TeSe3O8 (Ama2) / rVV10 (remark: doubtful) / directionally averaged hole effective mass (harmonic mean): 1.572 mₑ
Cd4SeS2Te (Cm) / SOGGA (remark: doubtful: the gap is so narrow that the bands may be inverted) / directionally averaged hole effective mass (harmonic mean): 0.148 mₑ
SnPb$_{4}$S$_{3}$TeSe (Imm2) / HSE / directionally averaged hole effective mass (harmonic mean): 0.138 mₑ
AlSc$_{2}$Y$_{2}$N$_{5}$ (R3m) / r²SCAN / directionally averaged hole effective mass (harmonic mean): 0.426 mₑ
Zn$_{2}$LiNaRb$_{2}$Se$_{4}$ (C222) / optB88-vdW (remark: doubtful) / directionally averaged hole effective mass (harmonic mean): 1.122 mₑ
Sr6SnS8 (Fm-3m) / SCAN / directionally averaged hole effective mass (harmonic mean): 0.661 mₑ
Bi$_{2}$Zn$_{3}$Sr$_{3}$AsH$_{3}$ (R3) / LDA / directionally averaged hole effective mass (harmonic mean): 0.226 mₑ / G$_{Hill}$: 36.80 GPa / Young's modulus E in the Hill approximation: 90.49 GPa / highest zone-center phonon frequency of the computed cell: 1261 cm-1 / Voigt-Reuss-Hill Poisson ratio ν$_{VRH}$: 0.230 / v$_{L}$ (polycrystal): 3.951 km s⁻¹
MoK$_{2}$F$_{5}$ (P4/mmm) / GGA-PBEsol (remark: not the ground state; doubtful) / directionally averaged hole effective mass (harmonic mean): 2.502 mₑ
NaYSTe (Cmmm) / r²SCAN / directionally averaged hole effective mass (harmonic mean): 0.342 mₑ / highest zone-center phonon frequency of the computed cell: 291.4 cm-1
Cu2ZnI4 (P-42m) / MS-B86bl / directionally averaged hole effective mass (harmonic mean): 0.683 mₑ
PtHf$_{3}$S$_{7}$Te (R3m) / r2SCAN+rVV10 / directionally averaged hole effective mass (harmonic mean): 0.997 mₑ
LiBSiS$_{4}$ (I$\bar{4}$) / TASK / directionally averaged hole effective mass (harmonic mean): 0.665 mₑ
RbKCs$_{2}$Te$_{2}$ (P$\bar{4}$m2) / r²SCAN (remark: doubtful) / directionally averaged hole effective mass (harmonic mean): 2.213 mₑ
Y2ScCu3O6 (C2/m) / GGA-PBEsol (remark: doubtful: it relaxed to a cell whose proportions differ from the given one's by over 8%) / directionally averaged hole effective mass (harmonic mean): 2.857 mₑ / G$_{Hill}$: 38.84 GPa / Young's modulus E in the Hill approximation: 106.3 GPa / highest zone-center phonon frequency of the computed cell: 681.9 cm-1 / ΔE$_{mix}$ vs. R$\bar{3}$m ScCuO$_{2}$ and R$\bar{3}$m YCuO$_{2}$: 11.03 meV/atom / Voigt-Reuss-Hill Poisson ratio ν$_{VRH}$: 0.368
Zn$_{3}$Mg$_{2}$O$_{5}$ (R3m) / r²SCAN / directionally averaged hole effective mass (harmonic mean): 0.933 mₑ
Sn$_{3}$GeRuP$_{4}$ (P1) / GGA-PBEsol / directionally averaged hole effective mass (harmonic mean): 0.819 mₑ / G$_{Hill}$: 55.90 GPa / Young's modulus E in the Hill approximation: 140.2 GPa / highest zone-center phonon frequency of the computed cell: 373.4 cm-1 / ΔE$_{mix}$ vs. P1 Ge$_{4}$RuP$_{4}$ and P1 Sn$_{4}$RuP$_{4}$: 21.67 meV/atom / Voigt-Reuss-Hill Poisson ratio ν$_{VRH}$: 0.254
Al$_{2}$BaTe$_{4}$ (Cccm) / MS-B86bl / directionally averaged hole effective mass (harmonic mean): 0.652 mₑ
CaB2ZrO6 (R-3c) / WC / directionally averaged hole effective mass (harmonic mean): 2.109 mₑ
Al$_{2}$GaB$_{2}$N$_{5}$ (R3m) / LDA / directionally averaged hole effective mass (harmonic mean): 0.878 mₑ
Ba2ScVO6 (Fm-3m) / mBJ (remark: doubtful) / directionally averaged hole effective mass (harmonic mean): 1.611 mₑ
Pt$_{2}$Sn$_{2}$S$_{7}$Te (Cm) / SCAN+rVV10 / directionally averaged hole effective mass (harmonic mean): 0.413 mₑ
BiSO (I4/mmm) / SG4 (remark: doubtful: the gap is so narrow that the bands may be inverted) / directionally averaged hole effective mass (harmonic mean): 0.259 mₑ
In$_{3}$Hg$_{2}$CdSb$_{3}$O$_{3}$ (Cm) / r²SCAN (remark: doubtful) / directionally averaged hole effective mass (harmonic mean): 0.311 mₑ
InCsS$_{2}$ (R$\bar{3}$m) / GGA-PBEsol (remark: doubtful) / directionally averaged hole effective mass (harmonic mean): 0.683 mₑ
Y$_{2}$Cl$_{3}$I$_{3}$ (P$\bar{6}$) / r²SCAN (remark: doubtful: it relaxed to a cell whose proportions differ from the given one's by over 8%) / directionally averaged hole effective mass (harmonic mean): 0.580 mₑ / elastic stiffness coefficient c$_{11}$: 4.24 GPa / elastic stiffness coefficient c$_{12}$: 6.39 GPa / elastic stiffness coefficient c$_{13}$: 11.91 GPa / elastic stiffness coefficient c$_{33}$: 84.80 GPa
Li$_{7}$NaO$_{4}$ (Imm2) / r²SCAN / directionally averaged hole effective mass (harmonic mean): 1.784 mₑ / highest zone-center phonon frequency of the computed cell: 680.0 cm-1
LiAuH2 (R-3m) / vdW-DF2 / directionally averaged hole effective mass (harmonic mean): 0.271 mₑ / G$_{Hill}$: 14.86 GPa / Young's modulus E in the Hill approximation: 38.00 GPa / elastic stiffness coefficient c$_{11}$: 41.95 GPa / elastic stiffness coefficient c$_{12}$: 18.53 GPa
TlLi$_{2}$AsS$_{4}$ (I$\bar{4}$2m) / GGA-PBEsol (remark: doubtful) / directionally averaged hole effective mass (harmonic mean): 0.693 mₑ
Na3TaSe3S (Cm) / HISS / directionally averaged hole effective mass (harmonic mean): 1.696 mₑ / ΔE$_{mix}$ vs. I$\bar{4}$2m Na$_{3}$TaS$_{4}$ and I$\bar{4}$2m Na$_{3}$TaSe$_{4}$: -0.115 meV/atom
InLaF$_{6}$ (Fm$\bar{3}$m) / GGA-PBEsol (remark: doubtful) / directionally averaged hole effective mass (harmonic mean): 1.478 mₑ
KLaTi2O6 (Imm2) / BEEF-vdW / directionally averaged hole effective mass (harmonic mean): 2.632 mₑ
Al$_{2}$Ga$_{3}$BP$_{6}$ (P3m1) / LDA / directionally averaged hole effective mass (harmonic mean): 0.274 mₑ